DFT results

| Crystal | Case | Theory | Remark | Bond length Cl-Mg (to the adsorbate) [Å] |
|---|---|---|---|---|
| Si0.5Ge0.5(100)-(2×1), with one Cl on each dimer atom | surface Cl atom (bonded to Mg of the adsorbate; 0.5 Å above the adsorbate-free surface's top heavy atom) beside reacted MgCp2 (turned into C10H10ClMg (with Cl from the slab, on Cl and Si)), coverage 0.82 per nm² | r²SCAN+rVV10 | one random arrangement of the alloy; other products may be lower | 2.29 |